Calculated properties

Compound & Symmetry & Case & Method & Remark & net spin moment [Bohr magnetons per atom] & experimental value \\
\hline
HfVS4 & P-6m2 & - & DFT (LDA) & - & 0.10 & - \\
orthorhombic HMnO2 & Cmcm, #63 & on the lattice of HCoO2 & DFT-PBEsol & - & 0.55 & - \\
tetragonal Co-Cu compound CoCu & I4_1/amd, #141 & - & vdW-DF-cx & - & 0.80 & - \\
tetragonal rubidium potassium nickel fluoride RbKNi2F6 & P4/mmm, #123 & - & PBE+U & - & 0.00 & - \\
monoclinic rubidium iron telluride RbFeTe2 & C2/c, #15 & - & MS2 & - & 0.00 & - \\
orthorhombic Co-Pd compound Co3Pd & Pmm2, #25 & - & DFT (r2SCAN) & - & 1.46 & - \\
trigonal Fe-Co-Ni compound FeCo4Ni & P3m1, #156 & +0.5% biaxial strain in the (0001) plane & DFT (r2SCAN) & - & 1.70 & - \\
Ti2CoSi & F-43m & +2% biaxial strain in the (001) plane & LDA (VWN) & - & 0.74 & - \\
cobalt(II) bromide & - & nanosheet & hybrid DFT (HSE06) & - & 1.00 & - \\
rhombohedral magnesium manganese oxide MgMn4O8 & R-3m, #166 & spins ferromagnetic & DFT-PBEsol & - & 0.77 & - \\
Ni & Fm-3m & - & DFT-PBEsol & doubtful & 0.66 & saturation moment per atom 0.6 μB (bulk) \\
rhombohedral magnesium iron oxide MgFeO2 & R-3m, #166 & +3% uniaxial strain along [1-100], other dimensions held & optB86b-vdW & - & 1.00 & - \\